Relaxed structures from a DFT study of one HF molecule on free-standing monolayer h-BN with a 13-atom hole (the three rings about one B) whose 9 rim atoms each carry one H

They can include metastable forms, forms that only their symmetry keeps from distorting, and reference structures, such as a clean host or a free molecule. Many lattices were held, and may come from another functional. Learned potentials proposed many of the starting structures, and made any amorphous part.

A sheet (41 B, 1 F, 10 H and 42 N atoms), relaxed in r2SCAN+rVV10:
94
Lattice="14.9898 8.6544 0 -14.9898 8.6544 0 0 0 14" pbc="T T F"
H 1.254 2.69 5.72
H -1.261 2.654 5.943
N 1.238 3.647 6.046
N -1.26 3.661 5.991
H -12.238 10.215 6.016
B -0.021 4.348 6.067
B 2.503 4.327 6.145
N 3.75 3.595 6.169
B -2.512 4.322 6.161
N -0.01 5.777 6.229
B -11.216 10.818 6.173
N -3.763 3.591 6.251
B -5.011 4.318 6.339
B 4.997 4.321 6.303
N -2.512 5.764 6.263
N 2.493 5.761 6.276
B -3.759 6.481 6.347
B -1.263 6.488 6.301
B 1.241 6.486 6.309
N -10.004 10.09 6.344
H 12.242 10.219 6.275
B 11.207 10.819 6.325
N -7.502 5.756 6.447
N -5.008 5.758 6.353
N 4.99 5.759 6.361
B -6.256 6.479 6.408
B 3.742 6.482 6.36
B 6.238 6.48 6.439
N -6.257 7.921 6.429
N -3.759 7.921 6.427
N -1.261 7.924 6.424
N 1.241 7.922 6.431
N 3.74 7.92 6.443
B -7.507 8.64 6.437
N -7.505 10.084 6.443
B -8.749 10.807 6.388
N -8.752 12.249 6.374
N 8.735 12.248 6.411
N 7.482 5.756 6.483
B -8.751 6.477 6.493
N -8.754 7.921 6.453
N 6.238 7.921 6.472
N 8.734 7.921 6.539
B -10.008 8.64 6.467
B -5.008 8.641 6.457
B -2.511 8.641 6.476
B -0.01 8.639 6.486
B 2.491 8.641 6.484
B 4.99 8.642 6.482
B 7.488 8.641 6.5
N -5.008 10.082 6.516
N 4.989 10.083 6.529
N 7.487 10.084 6.494
N 9.989 10.09 6.458
B -6.257 10.803 6.496
B 6.238 10.804 6.514
B 8.733 10.807 6.454
N -6.259 12.244 6.526
N 6.24 12.245 6.518
B -7.503 12.969 6.463
B 7.485 12.969 6.459
B 8.731 6.476 6.557
N -11.211 7.899 6.616
B 9.988 8.64 6.571
N -2.51 10.079 6.579
N -0.01 10.077 6.606
N 2.491 10.079 6.578
B -3.76 10.802 6.59
B 1.242 10.794 6.647
B 3.74 10.804 6.584
N 3.741 12.242 6.637
B -5.012 12.964 6.615
B 4.991 12.966 6.579
N -5.022 14.402 6.639
N 5 14.405 6.573
N 11.189 7.893 6.713
H -12.079 8.407 6.685
B -1.261 10.793 6.653
N -3.762 12.24 6.666
B 2.494 12.968 6.73
B -3.774 15.124 6.737
B 3.752 15.129 6.66
H 12.06 8.398 6.763
N -1.257 12.234 6.773
N 1.237 12.236 6.756
B -0.01 12.922 6.838
B -2.515 12.964 6.767
N -2.562 14.383 6.836
N 2.541 14.388 6.77
H 1.67 14.891 6.837
H -1.691 14.884 6.907
H -0.009 14.112 6.962
H 1.111 2.772 7.61
F 1.012 2.1 8.28

A sheet (41 B, 1 F, 10 H and 42 N atoms), relaxed in r2SCAN+rVV10:
94
Lattice="14.9898 8.6544 0 -14.9898 8.6544 0 0 0 14" pbc="T T F"
H -1.257 2.691 5.683
H 1.257 2.663 5.862
N 1.256 3.67 5.912
N -1.241 3.653 5.991
B 0.017 4.356 5.997
H 12.239 10.219 6.008
N -3.753 3.6 6.12
B -2.507 4.334 6.087
B 2.508 4.331 6.08
B 11.215 10.823 6.145
N 3.759 3.599 6.167
B -5.001 4.327 6.243
N -2.498 5.768 6.207
N 0.006 5.785 6.154
N 2.507 5.772 6.184
B -1.246 6.494 6.238
B 1.259 6.496 6.224
H -12.244 10.226 6.168
B -11.211 10.827 6.23
B 5.007 4.326 6.265
N -4.995 5.766 6.292
N 5.003 5.766 6.285
B -3.747 6.489 6.291
B 3.755 6.489 6.274
N 1.256 7.932 6.348
N 10.001 10.096 6.312
B 8.745 10.814 6.339
N -8.74 12.255 6.342
N 8.748 12.255 6.314
N -7.487 5.763 6.401
N 7.497 5.763 6.398
B -6.243 6.486 6.363
B 6.252 6.486 6.351
N -8.739 7.928 6.446
N -6.243 7.928 6.395
N -3.745 7.927 6.375
N -1.246 7.929 6.361
N 3.754 7.928 6.354
N 6.252 7.928 6.371
N 8.749 7.928 6.42
B -7.493 8.648 6.417
B -4.994 8.649 6.412
B -2.496 8.648 6.419
B 0.005 8.647 6.414
B 2.506 8.649 6.401
B 5.004 8.649 6.39
B 7.503 8.647 6.389
B 10.003 8.647 6.443
N -9.993 10.097 6.365
N -7.492 10.091 6.419
N 5.003 10.089 6.445
N 7.501 10.091 6.388
B -8.737 10.815 6.375
B 6.252 10.81 6.428
N 6.254 12.251 6.449
B -7.49 12.976 6.403
B 7.498 12.976 6.389
B -8.736 6.483 6.466
B 8.746 6.484 6.457
B -9.993 8.647 6.472
N -4.994 10.089 6.468
N -2.496 10.085 6.52
N 0.004 10.084 6.538
N 2.505 10.086 6.503
B -6.243 10.811 6.452
B -3.746 10.81 6.531
B 3.755 10.81 6.512
N -6.245 12.252 6.466
B -4.997 12.972 6.539
B 5.006 12.971 6.528
N -5.006 14.411 6.544
N 5.016 14.41 6.543
N -11.195 7.901 6.606
N 11.204 7.905 6.605
B -1.247 10.8 6.59
B 1.256 10.8 6.58
N -3.747 12.248 6.597
N 3.756 12.248 6.581
B -3.759 15.135 6.643
B 3.768 15.131 6.634
H -12.066 8.406 6.651
H 12.073 8.413 6.678
N -1.243 12.242 6.708
N 1.251 12.241 6.698
B -2.5 12.973 6.696
B 2.509 12.972 6.679
N 2.556 14.392 6.733
B 0.005 12.929 6.779
N -2.548 14.393 6.756
H -1.677 14.895 6.827
H 1.684 14.893 6.801
H 0.005 14.118 6.908
H -1.135 2.857 7.594
F -1.06 2.239 8.317

A sheet (41 B, 1 F, 10 H and 42 N atoms), relaxed in r2SCAN+rVV10:
94
Lattice="14.9898 8.6544 0 -14.9898 8.6544 0 0 0 14" pbc="T T F"
F 12.648 8.488 5.712
H 12.031 8.232 6.393
H -12.029 8.397 7.125
H -12.204 10.24 7.084
H 1.274 2.649 7.22
N -11.16 7.893 7.198
B -11.172 10.834 7.204
N 3.789 3.603 7.285
N 1.274 3.654 7.281
B 2.527 4.325 7.313
B -11.195 6.474 7.294
B -9.955 8.644 7.272
N -9.952 10.099 7.267
N 2.575 14.392 7.31
H 1.702 14.894 7.257
H -1.225 2.639 7.369
N -1.219 3.645 7.434
B 0.027 4.334 7.387
B 5.036 4.328 7.387
N -9.947 5.754 7.397
N 2.532 5.768 7.399
B -8.706 6.482 7.423
B 3.778 6.487 7.447
N -8.705 7.926 7.375
B -7.46 8.646 7.449
B -8.702 10.815 7.384
N -8.708 12.257 7.429
N -7.459 5.762 7.51
N 0.03 5.777 7.465
N 5.031 5.767 7.452
B -6.213 6.484 7.54
B -1.219 6.487 7.541
B 1.28 6.489 7.455
B 6.276 6.486 7.541
N -6.213 7.926 7.521
N 1.28 7.931 7.51
N 3.779 7.929 7.497
B 2.529 8.65 7.512
B 5.026 8.65 7.543
N -7.459 10.091 7.458
N 2.528 10.091 7.531
B 3.777 10.814 7.527
N 3.778 12.253 7.489
N 6.278 12.252 7.548
B -7.462 12.976 7.543
B 2.529 12.979 7.453
B 5.03 12.973 7.475
B -7.466 4.322 7.569
B -4.97 4.324 7.645
B -2.464 4.317 7.573
N -4.966 5.762 7.592
N -2.468 5.763 7.582
N 7.524 5.764 7.594
B -3.715 6.483 7.597
N -3.717 7.925 7.604
N -1.219 7.929 7.582
N 6.276 7.928 7.58
B -4.965 8.646 7.577
B -2.468 8.646 7.62
B 0.031 8.647 7.567
N -4.965 10.088 7.605
N 0.03 10.091 7.61
N 5.026 10.091 7.555
B -6.214 10.809 7.557
B 1.279 10.808 7.568
B 6.274 10.812 7.588
N -6.217 12.25 7.605
N 1.272 12.255 7.561
N -6.218 3.6 7.656
N -3.722 3.595 7.69
B 8.767 6.481 7.711
N 8.769 7.928 7.743
B 7.52 8.65 7.661
N -2.468 10.088 7.671
N 7.522 10.091 7.662
B -3.718 10.808 7.679
B -1.219 10.805 7.681
B 8.764 10.817 7.722
B 0.031 12.946 7.689
B -4.972 12.966 7.722
H 0.034 14.142 7.737
N -3.721 12.247 7.758
N -1.213 12.25 7.764
N -4.983 14.407 7.789
B -3.745 2.181 7.855
B 10.006 8.653 7.872
N 10.016 10.099 7.853
B -2.472 12.968 7.854
B -3.739 15.112 7.945
H -2.713 1.596 8.01
N 11.229 7.898 7.965
N -2.525 14.383 8.018
H -1.652 14.885 8.064
H 12.051 8.39 8.288

A sheet (41 B, 1 F, 10 H and 42 N atoms), relaxed in r2SCAN+rVV10:
94
Lattice="14.9898 8.6544 0 -14.9898 8.6544 0 0 0 14" pbc="T T F"
F 1.322 15.382 5.709
H 1.844 14.969 6.392
H -2.775 1.626 7.034
H -1.265 2.697 7.101
B -3.805 2.221 7.163
H 1.234 2.685 7.246
N -3.777 3.645 7.234
N -1.263 3.701 7.175
B -2.516 4.37 7.244
N 11.179 7.933 7.226
H 12.05 8.436 7.157
N 9.967 10.139 7.247
N 1.232 3.692 7.298
B -0.016 4.38 7.276
N -2.519 5.811 7.349
B 11.215 6.514 7.341
B 9.973 8.684 7.272
H -1.68 14.931 7.314
N -6.268 3.643 7.407
B -5.022 4.369 7.359
B 2.478 4.358 7.446
N -5.016 5.808 7.437
N -0.017 5.821 7.378
N 9.965 5.795 7.432
B -3.765 6.529 7.426
B -1.267 6.532 7.401
B 8.723 6.522 7.428
N 8.721 7.967 7.369
B 7.476 8.687 7.426
N 7.473 10.132 7.434
B 8.717 10.856 7.362
N -2.554 14.433 7.384
B -7.513 4.362 7.531
N 2.483 5.803 7.48
N 4.979 5.802 7.523
N 7.474 5.802 7.493
B -6.261 6.527 7.544
B 1.233 6.528 7.461
B 3.729 6.522 7.518
B 6.228 6.523 7.499
N -3.765 7.969 7.501
N -1.267 7.972 7.488
N 1.234 7.97 7.533
N 3.731 7.965 7.545
N 6.227 7.966 7.484
B -2.515 8.69 7.518
B 4.979 8.686 7.533
B 6.228 10.85 7.53
B -5.016 13.014 7.516
B -2.514 13.02 7.539
N 3.733 3.632 7.56
N 6.229 3.639 7.603
B 4.983 4.362 7.563
B 7.479 4.361 7.553
N -7.507 5.803 7.597
N -6.261 7.968 7.594
B -5.012 8.69 7.561
B -0.017 8.686 7.55
B 2.482 8.685 7.576
N -5.012 10.131 7.587
N -2.514 10.131 7.569
N -0.016 10.128 7.636
N 4.979 10.129 7.57
B -1.266 10.847 7.621
B -6.261 10.852 7.606
B -3.764 10.855 7.575
N -6.264 12.292 7.564
N -3.763 12.294 7.556
N 6.23 12.292 7.586
H 2.718 1.617 7.748
B 3.756 2.212 7.695
B -8.749 6.523 7.722
B -7.507 8.688 7.674
N -7.509 10.131 7.664
N 2.483 10.127 7.65
B 1.233 10.84 7.706
B 3.732 10.846 7.652
B -8.755 10.854 7.678
N -1.259 12.293 7.664
N 3.732 12.288 7.738
B 4.987 13.01 7.708
N -9.991 5.793 7.792
N -8.752 7.967 7.761
N -10.009 10.137 7.77
N 1.228 12.283 7.84
B -0.024 12.979 7.836
B -10 8.687 7.862
B 2.486 12.997 7.867
B -11.224 6.518 7.954
N -11.199 7.934 8.034
H -0.035 14.165 7.995
N 2.529 14.433 7.969
H -12.07 8.439 8.083
H 1.691 14.898 8.291
